formula & system & method & remark & result \\
\hline
hydroxylated m-ZrO$_{2}$($\bar{1}$11), bridging OH coverage 4.5 nm⁻² & reaction C4H9S* + H* → BuSH at a full inhibitor layer of butanethiol (bound by BuSH + OH* → C4H9S* + H2O; 3.0 per nm²), supercell area of 1.33 nm² & r²SCAN+rVV10 & - & d$_{TS}$(H–S) of the bond formed in the reaction 1.46 angstrom; O–H separation at the saddle point for the bond that breaks 1.50 angstrom; shorter of the two scissile sulfur–zirconium bond distances at the transition state 2.95 angstrom; sulfur–zirconium distance in the transition state for the longer of the two such bonds broken in the reaction 3.91 angstrom; TS imaginary frequency (lower bound) 196 cm⁻¹; zero-point vibrational energy correction to the reaction barrier -0.13 eV \\
amorphous Al2O3 with 7.2 OH per nm² & reaction C3H4F3S* + H* → CF3C2H4SH at a full inhibitor layer of CF3C2H4SH (bound by CF3C2H4SH + OH* → C3H4SF3* + H2O; 2.7 per nm²), 1.11 nm² cell & r²SCAN+rVV10 & one patch of a glass that a learned potential made; the slab has a lower form & d$_{TS}$(H–S) of the bond formed in the reaction 1.54 angstrom; O–H separation at the saddle point for the bond that breaks 1.42 angstrom; S–Al separation at the saddle point for the bond that breaks 2.40 angstrom; TS imaginary frequency (lower bound) 440 cm⁻¹; zero-point vibrational energy correction to the reaction barrier -0.12 eV \\